Task: estimate the r²SCAN result for Al2CuAgSe4 (I-4).
Answer: lowest Γ-point phonon frequency excluding acoustic modes (imaginary reported as negative) 43.34 cm^-1

Q: What does GGA-PBEsol give for ZrBi2SrO6 (R-3)?
A: The lowest Γ-point phonon frequency excluding acoustic modes (imaginary reported as negative) is 77.90 cm^-1, the one-third of the trace of the high-frequency dielectric tensor is 5.231, the mean long-wavelength refractive index is 2.287 and the double refraction (ne − no) is -0.018.

Q: What does rVV10 give for HfZrSe2Te2 (Cm) (-1.5% biaxial strain in the (100) plane)?
A: The lowest Γ-point phonon frequency excluding acoustic modes (imaginary reported as negative) is 50.56 cm^-1.

Q: What does GGA-PBEsol give for KCsSe (P4_2/mmc) (in the CsRbSe lattice)?
A: The lowest Γ-point phonon frequency excluding acoustic modes (imaginary reported as negative) is 38.12 cm^-1.

Q: What does r²SCAN give for Ge4C (R3m)?
A: The lowest Γ-point phonon frequency excluding acoustic modes (imaginary reported as negative) is 54.40 cm^-1.

Task: estimate the SG4 result for Ga3CuP2S2 (P-4m2).
Answer: lowest Γ-point phonon frequency excluding acoustic modes (imaginary reported as negative) 66.98 cm^-1

Task: estimate the LDA result for KCN (Pmmn).
Answer: lowest Γ-point phonon frequency excluding acoustic modes (imaginary reported as negative) 51.49 cm^-1, one-third of the trace of the high-frequency dielectric tensor 2.222 and mean long-wavelength refractive index 1.491
In the lab, KCN (cubic, Fm-3m) shows a refractive index of 1.41 (at 589 nm).

Q: What does r²SCAN give for Al3BN4 (P-43m) (4.5 GPa)?
A: The lowest Γ-point phonon frequency excluding acoustic modes (imaginary reported as negative) is 351.1 cm^-1, the one-third of the trace of the high-frequency dielectric tensor is 4.462, the mean long-wavelength refractive index is 2.112 and the double refraction (ne − no) is 0.000.